First-principles data

Compound; Space group; System; Theory; Remark; ²⁹Si isotropic hyperfine coupling constant [MHz]; ²⁹Si anisotropic hyperfine parameter b (with A∥ = a + 2b) [MHz]
zinc-blende Si₀.₅Ge₀.₅; F4̄3m, cubic; (Ga_Si + Ga_Si) complex, an ordered alloy, charge -1, spin 1/2, about C2v symmetry, nucleus: Si with 4 Ge at 2.37 to 2.41 Å, 2.37 Å from the atom with the most spin, mean of 2 alike; DD-PBE0 on HSE06 geometries; "the cell is far too small for this state; the isotropic part lacks core polarization"; 4.07; -1.00
4H-SiC; -; (P_C + F_C) complex, 4H polytype, charge +1, spin 1/2, on the quasi-cubic site of C and the quasi-cubic site of C, about C1 symmetry, nucleus: Si with 4 C at 1.87 to 1.90 Å, 2.98 Å from the atom with the most spin; DFT-HSE06; the isotropic part lacks core polarization; -23.0; -1.11
diamond cubic Si; Fd-3m; Bi on Si's site next to Pt on Si's site, charge 0, spin 1/2, about Cs symmetry, nucleus: Si with 4 Si at 2.34 to 2.36 Å, 3.61 Å from the atom with the most spin, mean of 2 alike; DFT-HSE06; "the ground state is unsure; the isotropic part lacks core polarization"; -15.7; -2.50
beta-Si₃N₄; -; (Si_N + Ge_Si) complex, charge +2, spin 1/2, on the N site with 3 Si at a mean 1.74 Å, about Cs symmetry, nucleus: Si with 4 N at 1.73 to 1.74 Å, 4.81 Å from the atom with the most spin, mean of 2 alike; DD-PBE0 on HSE06 geometries; the isotropic part lacks core polarization; -15.1; -1.35
ZrSiO4; I41/amd; N on O's site, charge +2, spin 1/2, about C1 symmetry, nucleus: Si with 4 O at 1.60 to 1.78 Å, 2.58 Å from the atom with the most spin; r2SCAN on HSE06 geometries; "a lower, rearranged state exists; the isotropic part lacks core polarization"; -26.2; -3.54
Si2N2O; Cmc21; Ni on Si's site, charge +1, spin 5/2, about C1 symmetry, nucleus: Si with 1 O at 1.61 Å and 3 N at 1.71 to 1.76 Å, 3.12 Å from the atom with the most spin; DFT-HSE06; the isotropic part lacks core polarization; 4.30; -0.33